Task: estimate the r²SCAN result for the (001) surface of Ni4CuSe8 (F-43m) (9.9 Å film).
Answer: avg. NN distance r$_{NN}$ 2.351 angstrom, separation of the film's two opposite outermost atomic planes 7.733 angstrom and shortest nearest-neighbor distance 2.323 angstrom

Task: estimate the GGA-PBEsol result for PdPt3Se8 (R-3) (remark: doubtful: differences from other cells or methods may come from unequal k-meshes, smearings or other settings).
Answer: Hill shear modulus 34.53 GPa, Hill Young's modulus E$_{H}$ 94.72 GPa, elastic stiffness c11 168.1 GPa, elastic stiffness c12 102.1 GPa, elastic stiffness c13 99.13 GPa and elastic stiffness c33 168.8 GPa

Q: What does r²SCAN give for Sc3InGaN5 (Imm2)?
A: The volume is 11.3 Å³ per atom.

Q: What does HSE give for BeCu(110) (Pm$\bar{3}$m) (20.7-Å-thick slab)?
A: The DOS near E$_{F}$ (about ±0.2 eV) is 0.209 states/eV per atom.

Q: What does PBEsol+DMFT give for Sn-site vanadium in zeta′-Au$_{5}$Sn (1-in-4 replacement)?
A: The maximum long-time d-shell magnetic moment in the paramagnetic phase is 3.024 μB and the largest instantaneous d-electron local moment is 3.271 μB.

Task: estimate the r²SCAN result for TaMnPt$_{2}$(100) (I4/mmm) (3.9-Å-thick slab) (remark: doubtful: it includes the strain energy of another functional's geometry).
Answer: surface energy σ 2.15 J/m2

Task: estimate the r²SCAN result for the (110) surface of ScZrRuIn (P4mm) (9.1 Å film).
Answer: surface energy σ 1.59 J/m2

Task: estimate the GGA-PBEsol result for Ru substituting for Rh in ScHfIrRh (F-43m) (1 in 8).
Answer: DOS near E$_{F}$ (about ±0.4 eV) 0.607 states/eV per atom